{"formula": "ScZr2InB", "sg": "#123", "xc": "r2SCAN", "average Bader charge of Sc [e]": 1.50, "average Bader charge of Zr [e]": 1.34, "average Bader charge of In [e]": -1.79, "average Bader charge of B [e]": -2.40}
{"formula": "Mn3Ni12Zn", "sg": "#123", "xc": "r2SCAN", "distance between nearest nickel atoms [Å]": 2.49, "shortest Ni–Zn distance [Å]": 2.49, "shortest Mn–Ni distance [Å]": 2.50}